| crystal | system | method | E(HOMO) at a distance of 0.3 Å [eV] | E(HOMO) at a distance of 0.35 Å [eV] | E(HOMO) at a distance of 0.4 Å [eV] | E(HOMO) at a distance of 0.45 Å [eV] | E(HOMO) at a distance of 0.5 Å [eV] | E(HOMO) at a distance of 0.6 Å [eV] |
|---|---|---|---|---|---|---|---|---|
| neutral V atom interacting with a neutral Pb atom in vacuum | best candidate found for the electronic ground state | scalar-relativistic r2SCAN | -2.08 | -2.13 | -4.04 | -4.31 | -4.40 | -3.93 |